First-principles data

Within r2SCAN meta-GGA, the (210) face of orthorhombic NbFeGe (#62) is found to have a work function Φ of 4.6 eV.
triclinic Cs2EuO2 (#2) was studied in r2SCAN meta-GGA, where its largest site-resolved magnetic moment equals 6.32 μ_B, its saturation magnetization equals 0.51 T, its abs((N_↑ − N_↓)/(N_↑ + N_↓)) at EF equals 92 % and its energy of the lowest non-ferromagnetic order relative to the ferromagnetic state equals 8 meV per magnetic atom.
Within r2SCAN meta-GGA, the (001) face of orthorhombic CaSn2O4 (#74) is found to have a γ_surf of 0.8 J m⁻².
monoclinic AgFe2SnC2O4F12 (#12) was studied in r²SCAN+rVV10, where its E_form equals -2.1 eV atom⁻¹.
Within r²SCAN+rVV10, monoclinic antimony(III) oxyfluoride (#11) is found to have a ρ of 5.13 g/cc and a cohesive energy per atom of 4.10 eV atom⁻¹.
orthorhombic Sc5Ge2 (#72) was studied in r2SCAN meta-GGA, where its largest site-resolved magnetic moment equals 0.41 μ_B, its saturation magnetization equals 0.23 T, its abs((N_↑ − N_↓)/(N_↑ + N_↓)) at EF equals 51 % and its energy of the lowest non-ferromagnetic order relative to the ferromagnetic state equals 5 meV per magnetic atom.
Within r²SCAN+rVV10, PbAu2O5 (Imma) is found to have a computed smallest direct band-gap energy Eg,dir of 1.38 eV.
Within r²SCAN+U, hexagonal CsFe2O4 (#182) is found to have a computed smallest direct band-gap energy Eg,dir of 0.48 eV.